DFT results

Task: estimate the DFT (r2SCAN) result for ZnGa2STe2Se (P1) (remark: doubtful).
Answer: harmonic mean of the directional hole effective masses 0.288 m0

Q: What does DFT (r2SCAN) give for CaZn2As2 (P-3m1)?
A: The harmonic mean of the directional hole effective masses is 0.183 m0.